LiNaO3Si (Cc, No. 9) was studied in at 0 K, r2SCAN, where its largest clamped electro-optic coefficient equals 1.17 pm/V, its maximum clamped electro-optic figure of merit n³r equals 4.6 pm/V and its max. n³r^S/ε (ε parallel to the field) equals 0.72 pm/V.
Ca7Hg5O6Br12 (Pm) was studied in r2SCAN+rVV10, where its crystal density equals 5.25 g/cc and its E_compound − E_competing phases equals 22 meV atom⁻¹.
AgAu2Li (P4/mmm, No. 123) was studied in r²SCAN, where its cell volume per atom equals 16.3 Å3/atom.
Within r²SCAN, calcium magnesium silicide (P4/nmm, No. 129) is found to have an electronic contribution to the dielectric constant from r2SCAN of 15.60.
Within G0W0 with spin-orbit coupling, KBa2In3Br8 (P1) is found to have a calculated band gap of 4.59 eV.
Al3BMo2Zr3 (P63/mcm, No. 193) was studied in a learned potential, Reuss's bound at 300 K, on a structure that the potential relaxed and DFT didn't, where its Reuss bulk modulus at 300 K from a machine-learning interatomic potential equals 149.2 GPa.
potassium selenocyanate (Pbcm, No. 57) was studied in r2SCAN, of the electrons alone, at long wavelengths, where its birefringence equals 0.240 and its refractive index equals 1.742.
Within r²SCAN, InNZr2 (P63/mmc, No. 194) is found to have a formation energy per atom of -1.22 eV atom⁻¹.
MgTlIn2 (P4/mmm) was studied in isotropic Eliashberg theory in PBEsol, where its isotropic Eliashberg Tc equals 1.9 K.
GeHgLi2Se4 (Pmn21, No. 31) was studied in r²SCAN, where its cell volume per atom equals 24.9 Å3/atom.
Within r²SCAN, LiCa3N (Pm-3m) is found to have a ρ(300 K) of 16.8 μΩ cm.
zinc(II) oxalate (P21/c, No. 14) was studied in r2SCAN+rVV10, where its crystal density equals 3.62 g/cc, its E_compound − E_competing phases equals 85 meV atom⁻¹ and its energy of cohesion equals 5.44 eV atom⁻¹.
neptunium(IV) chloride (I41/amd, No. 141) was studied in r2SCAN+rVV10, where its highest magnetic moment on any atom equals 2.87 Bohr magnetons, its μ0M equals 0.27 T and its energy by which FM order is favored over the best competing order equals 1 meV per magnetic atom.
Within r2SCAN+D4, GaTeI (P21/c) is found to have a net magnetization of 0.00 μB/atom.
Within r²SCAN, BeCu2HfTe4 (P-42m, No. 111) is found to have a cell volume per atom of 26.7 Å3/atom.
PbIF (P4/nmm) was studied in rev-vdW-DF2, where its crystal density equals 7.32 g/cc and its E_compound − E_competing phases equals -13 meV atom⁻¹.
InSc2Zr (P4/mmm, No. 123) (compare: mixture) was studied in DFT-LDA, where its V_LDA equals 20.89 Å3/atom, its E_form calculated within the LDA equals -0.324 eV atom⁻¹ and its largest magnetic moment on any atom from DFT-LDA equals 0.00 Bohr magnetons.
A15 IrV3 was studied in r2SCAN, from the Fermi surface, where its mean plasma frequency equals 3.93 eV.
L12 Al3Li was studied in r²SCAN, where its compression modulus equals 70 GPa.
Hg3IrTm4 (Cmmm, No. 65) was studied in GGA-PBEsol, where its PBEsol orientation-averaged coefficient of linear thermal expansion α at 300 K in the full quasiharmonic approximation equals 13.5 ppm/°C and its fraction of the positive contribution to thermal expansion canceled by modes with negative Grüneisen parameters at 300 K (PBEsol) equals 0.0 %.
Within r²SCAN, AuCu3-type Tl3Y is found to have a crystal density of 11.01 g/cc, an E_compound − E_competing phases of -22 meV atom⁻¹, an energy of cohesion of 2.89 eV atom⁻¹ and a N(EF) of 0.49 per eV per atom.
Within r2SCAN+rVV10, CsH3Se10Si4 (R3, No. 146) is found to have a crystal density of 3.17 g/cc, an E_compound − E_competing phases of 17 meV atom⁻¹ and an energy of cohesion of 3.49 eV atom⁻¹.
Na3VO4 (P21) was studied in HSE06, on the structure from r2SCAN, of the electrons alone, at long wavelengths, where its refractive index n (HSE06) equals 1.619 and its HSE06 birefringence equals 0.016.
H3Li4 (P4/mmm, No. 123) was studied in rev-vdW-DF2, where its calculated band gap equals 0.00 eV.
Within DD-r2SCANH with spin-orbit coupling, C4CaN4S4Zn (P-1, No. 2) is found to have a smallest vertical gap relative to the band gap Eg, both from DD-r2SCANH of 0.06 eV.
Within PBEsol, Reuss's bound at 300 K, tetragonal NbO3Sr is found to have a bulk modulus in the Reuss approximation at 300 K calculated with the PBEsol functional of 169 GPa.
CuCd2GaTe4 (I-42m) was studied in r2SCAN+rVV10, where its net magnetization equals 0.00 μB/atom.
Within r²SCAN, B2Be2O5 (I-42m, No. 121) is found to have a crystal density of 2.27 g/cc, an E_compound − E_competing phases of 103 meV atom⁻¹ and an energy of cohesion of 6.45 eV atom⁻¹.
InLi2O4Tl (I-4m2, No. 119) (temperature: 300) was studied in PET-OMAD, anharmonic (SCPH), static frequency at 300 K (on a structure that the potential relaxed and DFT didn't), where its static SCPH frequency of the lowest zone-center optical mode at 300 K using an MLIP equals 106 cm^-1.
lead(II) selenite (R3m, No. 160) was studied in r2SCAN, static, by perturbation theory, where its static powder d_eff equals 1.40 pm/V and its largest zero-frequency second-harmonic coefficient d for co-polarized fields equals 2.19 pm/V.
As measured, P4S5 (P21/m) has a density of 2.26 g/cm³ (β, single crystal, X-ray density, X-ray diffraction). tetraphosphorus pentasulfide (P21/m, No. 11) was studied in r²SCAN, where its crystal density equals 2.10 g/cc, its E_compound − E_competing phases equals 24 meV atom⁻¹ and its energy of cohesion equals 3.33 eV atom⁻¹.
T2-Al2C2Mg (P-3m1, No. 164) was studied in r2SCAN+rVV10, where its formation energy per atom equals -0.20 eV atom⁻¹.